Simulation summary

* Cu₃La₂Pd₄ (021) surface (space group Cmce): r2SCAN WF 4.02 eV
* Pd4AuB (space group C2/m), (10-1) surface: r2SCAN WF 4.48 eV
* Be₂Co (210) surface (space group Fd-3m): r2SCAN WF 4.43 eV
* CoLa₂Sb₄ (112) surface (space group P-4m2): r2SCAN WF 3.96 eV
* CoMgN₂Sr (20-1) surface (space group C2/m): r2SCAN WF 1.68 eV
* Ta4GaSi (space group P4/mcc), (112) surface: r2SCAN WF 4.10 eV
* Nb8Re (space group I4/mmm), (100) surface: r2SCAN WF 3.71 eV
* scandium digermanide (010) surface (space group Cmcm): r2SCAN WF 4.89 eV
* C₅Cl₂La₄ (201) surface (space group C2/m): r2SCAN WF 2.62 eV
* Mg3Au2Zn (space group P-3m1), (10-13) surface: r2SCAN WF 3.95 eV
* Co₂FeSc (01-12) surface (space group R-3m): r2SCAN WF 3.98 eV
* Ga₂MgY₂ (310) surface (space group P4/mbm): PBEsol WF 3.69 eV
* Al₂Co₃Fe (110) surface (space group P4/mmm): r2SCAN WF 4.91 eV
* Co₅NbTi₄ (105) surface (space group P4/mmm): r2SCAN WF 4.21 eV
* Ga₂Pd₂Sr (111) surface (space group P4/nmm): r2SCAN WF 3.57 eV
* Zr2NiAl3 (space group R-3m), (01-15) surface: r2SCAN WF 3.93 eV